ReMn2Cu3Al6 (C2/m), +4.5% uniaxial strain along [001] by PBE -> a-axis length 12.06 Å, lattice parameter b 4.020 Å, lattice parameter c 7.961 Å, crystal density 6.527 g/cm³, mean NN distance 2.600 Å, shortest Mn nearest-neighbour distance 2.585 Å
YSc2InN4 (P2/m), -1% axial strain in the [001] direction by PBE -> conduction-band effective mass 0.30 m_e